Simulation summary

ZrTi3N4H4 in I4mm by DFT (PBEsol) → highest Γ-point phonon frequency of the simulation cell 1093 cm⁻¹
Cu$_2$Ni$_3$Co (100) surface in No. 31, 7.4 Å thin film by DFT (PBEsol) → WF 4.55 eV
Pt$_4$Co, (10-11) film, t$_{film}$ ≈ 7 Å, surface ∥ parent {733}_cubic, outermost Pt → Pd by vdW-DF-cx → density of states within about 0.2 eV of the Fermi energy 1.500 states/eV per atom, spin polarisation of the electronic states near the Fermi level -18.15 %, maximum local spin moment 2.001 Bohr magnetons
GaSc$_3$O in No. 194, tin replacing gallium (SnGa), site fraction 1/6 by OFR2 (remark: doubtful: it includes the strain energy of another functional's geometry) → substitution energy E$_{sub}$ -0.34 eV
A15 PtNb$_3$ in No. 223, rhodium replacing platinum (RhPt), site fraction 1/8 by MS-PBEl (remark: doubtful: it includes the strain energy of another functional's geometry) → substitution energy E$_{sub}$ 0.58 eV
WK$_3$S$_4$ in No. 217 by HSE06 hybrid DFT → density of states within about 0.2 eV of the Fermi energy 0.589 states/eV per atom
In2GaTe3 in I4/mmm by DFT (PBEsol) → cell volume per atom 27.5 Å³ per atom
PtNi$_2$F$_8$ (001) surface in No. 12, 8.3 Å thin film by HISS (remark: not the ground state) → magnetic moment per atom 0.36 μ_B/atom
Ni$_5$Co$_3$Ru$_2$ in No. 156 by vdW-DF-C09 → density of states within about 0.4 eV of the Fermi energy 1.295 states/eV per atom, spin polarisation of the electronic states near the Fermi level -36.94 %, maximum local spin moment 1.671 Bohr magnetons
BaGa2Ge2 in I4/mmm, (100) surface, 4.5 Å film by HSE12s (remark: doubtful: it includes the strain energy of another functional's geometry) → surface energy 0.62 J m⁻²
Ba$_4$SeTe$_3$ in No. 47 by r2SCANh → calculated largest energy gap near the Fermi level 2.478 eV, calculated energy separation between the highest filled and lowest empty states 2.478 eV
Ni$_3$Rh$_2$ (001) surface in No. 71, 19.2 Å thin film by r2SCAN meta-GGA → WF 4.60 eV
RbHg2InTe4 in I222 by PET-MAD-S 1.6 (machine-learned potential) (remark: without LO-TO splitting) → ω$_{max}$(Γ) 196 cm⁻¹
Ti$_2$Al$_2$BaO$_8$ in No. 147 by r2SCAN meta-GGA → cell volume per atom 16.4 Å³ per atom
VW2CN2 in P-6m2, neutral N-on-C antisite, 24-atom cell, from the pure elements by BEEF-vdW → formation energy 0.48 eV
KHBr$_2$ in No. 194, neutral interstitial hydrogen ($\mathrm{H_{i}}$), 32-atom supercell, referenced to the pure elements by DFT (PBEsol) (remark: doubtful: two programs disagree under PBEsol) → formation energy 1.30 eV
CrNb$_4$ZrC$_6$ in No. 10, neutral interstitial carbon ($\mathrm{C_{i}}$), 24 atoms per supercell by r2SCAN meta-GGA (remark: not the ground state) → largest displacement of a host atom 0.332 angstrom
AgScTe$_2$ in No. 113 by DFT-LDA → calculated bandgap 0.28 eV
Sr3CaIrO6 in R-3c, F substituting for O, 1 in 24 by SevenNet-0 (machine-learned potential) → substitution energy E$_{sub}$ -1.08 eV
VPO4F in P-1 by r2SCAN meta-GGA → maximum local spin moment 0.891 Bohr magnetons
Ca3La2 in R-3m, neutral La-on-Ca antisite (next to 12 Ca), 35-atom cell, Ca-rich by r2SCAN meta-GGA → formation energy 0.36 eV
AlB$_2$P$_3$ in No. 186, silicon replacing boron (SiB) (site 2 of 2), site fraction 1/16 by r2SCAN meta-GGA → unit-cell parameter a 3.420 angstrom, cell parameter along the c axis 17.43 angstrom, average nearest-neighbor distance at the 4-coordinate dopant site 2.231 angstrom, relative change in mean atomic volume 1.997 %
Mg4Au3Ga in P4/mmm, (110) surface, 11.6 Å film by r2SCAN meta-GGA → WF 4.06 eV
ZrHf$_2$ScN$_4$ in No. 10, neutral scandium vacancy (VSc), 32-atom supercell, referenced to the pure elements by SG4 (remark: doubtful: it includes the strain energy of another functional's geometry) → formation energy 3.77 eV
KRhSe2 in R3m, (11-20) surface, 5.7 Å film by r2SCAN meta-GGA → mean nearest-neighbor separation 2.623 angstrom, film thickness t from the outermost nuclear positions 4.979 angstrom, minimum nearest-neighbour distance 2.397 angstrom
InTi$_2$N MAX phase by r2SCAN meta-GGA → unit-cell parameter a 3.074 angstrom, cell parameter along the c axis 14.03 angstrom; vs experiment: a = 3.07, c = 13.97 Å (hexagonal)
MoTiHf$_2$C$_2$N$_2$ in No. 5 by r2SCAN meta-GGA → calculated bandgap 0.00 eV
Cd2HgSeTe2 in P3m1, neutral Hg-on-Cd antisite (next to 4 Te), 36-atom cell, from the pure elements by MACE-MPA-0 (machine-learned potential) → formation energy 0.62 eV
β-GaCo, iron replacing cobalt (FeCo), site fraction 1/16 by vdW-DF-cx → density of states within about 0.4 eV of the Fermi energy 0.568 states/eV per atom
CuYOSe (100) surface in No. 129, 5.8 Å thin film by r2SCAN+D3(BJ)-ATM → calculated bandgap 0.71 eV; vs experiment: bulk CuYOSe (P4/nmm): optical gap = 2.58 eV (polycrystal, bulk)
Au2Zn2In in P4/mbm, (100) surface, 7.8 Å film by rev-vdW-DF2 → WF 4.70 eV
In$_6$Ag$_6$Ca in No. 12 by r2SCAN+SOC → density of states within about 0.4 eV of the Fermi energy 0.319 states/eV per atom